compound; symmetry; system; theory; remark; result; expt.
ordered GaP0.2As0.2Sb0.6; #160; -; DFT-HSE06; -; E_form -0.28 eV atom⁻¹; -
SnLa2BaO6; #146; -; DFT-r2SCAN; -; lowest zone-centre optic mode frequency (negative when imaginary) 82.92 cm-1; -
SnCu4Sb10; #160; -; DFT-r2SCAN; -; E_form 0.16 eV atom⁻¹; -
InCo2Mg; #225; -; PBEsol+DMFT; -; calculated bandgap 0.00 eV; -
SnHfO4; #31; -; r2SCAN-L; -; average volume per atom 10.3 A^3/atom; -
BiSnCdSb; #8; -; DFT-r2SCAN; -; "electronic density of states near the Fermi level (within about 0.4 eV) 0.272 states/eV per atom; ω_max(Γ) of the simulation cell 165.7 cm-1"; -
ferroelectric NbLiO3; #161; -; DFT-PBEsol; -; "lowest zone-centre optic mode frequency (negative when imaginary) 147.9 cm-1; average high-frequency dielectric constant 5.446; orientationally averaged refractive index in the long-wavelength limit 2.334; birefringence Δn (ne − no) -0.040"; electronic permittivity 4.5 (single crystal, at 1060 nm, square of refractive index at 1.06 um), refractive index 2.2 (average index), size of the birefringence 0.086 (single crystal, at 633 nm)
SnPdAu; #216; -; DFT-PBEsol; -; average volume per atom 20.4 A^3/atom; -
Bi2ZnTe; #160; -; SevenNet-0+D3(BJ) (machine-learned potential); -; average volume per atom 33.5 A^3/atom; -
L12 TiIr3; Pm-3m; at 2 GPa; TM; -; "electronic density of states near the Fermi level (within about 0.2 eV) 0.671 states/eV per atom; Fermi-surface average of vF 4.748 10⁵ m/s"; -
ZrSn2Te6; C2/m; -; r2SCAN+D3(BJ); doubtful: it relaxed to a cell whose proportions differ from the given one's by over 8%; lowest zone-centre optic mode frequency (negative when imaginary) 18.49 cm-1; -
InTe; #166; -; HSE06+D3(BJ); doubtful: it includes the strain energy of another functional's geometry; E_form -0.35 eV atom⁻¹; InTe (I4/mcm): formation enthalpy -17.2 kcal/mol (298 K)
Sn2AuZr; #123; -; DFT-r2SCAN; -; E_form -0.31 eV atom⁻¹; -
Rb4SeTe; P4/mmm; -; mTASK; -; average electron effective mass 0.42 m_e; -
Mo6Ta; #166; under biaxial strain of +2% in the (0001) plane; EAM (force field); -; "E_strain 16.48 meV per atom; mean in-plane stress (negative in compression) 8.211 GPa"; -
ordered Cd0.4Zn0.6Se; #160; -; DFT-PBEsol; doubtful; "average high-frequency dielectric constant 7.729; orientationally averaged refractive index in the long-wavelength limit 2.780"; -